DFT results

When the (110) surface of ZrIn3 (I4/mmm) is calculated with r²SCAN+rVV10, the workfunction is 4.10 eV.
When the (2 1 0) surface of B2 RhAl (Pm-3m, cubic) is calculated with DFT-PBE, the workfunction is 4.25 eV.
We ran DFT-r2SCAN on the (10-10) surface of B1 Ca2 Ir1 (P-3m1, trigonal) and found that its workfunction is 2.13 eV.
We ran DFT-r2SCAN on the (0 1 0) surface of Ba1 Pd2 Si1 (Pnma, orthorhombic) and found that its workfunction is 3.02 eV.
When the (10-12) surface of ScNbN2 (P63/mmc) is calculated with DFT-PBE, the workfunction is 4.01 eV.
We ran DFT-PBE on the (1 1 0) surface of Pt1 Y1 (Pm-3m, cubic) and found that its workfunction is 3.23 eV.
We ran DFT-r2SCAN on the (0 0 1) surface of Ba1 P2 Pd2 (P4/mmm, tetragonal) and found that its workfunction is 1.43 eV.
When the (1 0 -1) surface of Hf1 Zr2 (C2/m, monoclinic) is calculated with DFT-r2SCAN, the workfunction is 3.47 eV.